Calculated properties

When the Zn$_{\mathrm{Pd}}$ defect (12-fold site) in Pd$_5$CdAs (No. 123) (10% Zn doping) is calculated with DFT-r2SCAN, the density of states within about 0.4 eV of the Fermi level is 0.256 states/eV per atom.
We ran MACE-MPA-0 (machine-learned potential) on Ta$_2$TiC$_3$ (No. 71) and found that its energy of formation is -0.8 eV per atom.